Computed values

Compound, System, Theory, Remark, NQCC C_Q for ²H [MHz], Electric field gradient asymmetry parameter
non-crystalline In–Ga–Zn oxide with [In]:[Ga]:[Zn] = 4:2:3, "H atom (neighbours In at 1.74 Å (which has 4 O), In at 2.38 Å (6 O); nearest O at 2.38 and 2.73 Å) at interstitial H (charge -1; as H on metal; nearest metals In at 1.7 Å, In at 2.4 Å, In at 3.1 Å, Zn at 3.3 Å and Zn at 3.6 Å)", LAK on r2SCAN geometries, "such values missed their lab check, which had only other elements; a learned potential made the glass; usually not the lowest form at this charge", 0.057, 0.25
low-density non-crystalline InGaZnO4 (mass density 5.53 g/cm³), "H atom (neighbours Ga at 1.60 Å (which has 3 O), In at 2.20 Å (5 O); nearest O at 2.62 and 2.69 Å) at an O vacancy holding two H (charge +2; as one H on metal and a hydroxyl; the missing O was bonded to 1 In and 2 Ga; nearest metals Ga at 1.7 Å, In at 2.2 Å, Ga at 2.5 Å, Zn at 3.0 Å and Ga at 3.5 Å)", HSE06 on r2SCAN geometries, "such values missed their lab check, which had only other elements; a learned potential made the glass", 0.069, 0.15
non-crystalline In–Ga–Zn oxide with [In]:[Ga]:[Zn] = 2:1:2, "H atom (neighbours In at 1.90 Å (which has 6 O), In at 2.01 Å (5 O); nearest O at 2.45 and 2.62 Å) at interstitial H (charge -1; as H on metal; nearest metals In at 1.9 Å, In at 2.0 Å, Zn at 3.1 Å, Zn at 3.2 Å and In at 3.3 Å)", HSE06 on r2SCAN geometries, "such values missed their lab check, which had only other elements; a learned potential made the glass; the structure isn't a minimum in HSE06; usually not the lowest form at this charge", 0.037, 0.71
amorphous oxide of In and Zn in the atomic ratio 1:3, "H atom (neighbours Zn at 1.71 Å (which has 3 O), In at 1.80 Å (5 O); nearest O at 2.51 and 2.54 Å; H at 2.09 Å) at an O vacancy holding two H (charge 0; as two H on metals; the missing O was bonded to 3 In and 1 Zn; nearest metals In at 2.1 Å, Zn at 2.1 Å, In at 2.2 Å, In at 2.6 Å and Zn at 2.9 Å)", HSE06 on r2SCAN geometries, "such values missed their lab check, which had only other elements; a learned potential made the glass", 0.073, 0.25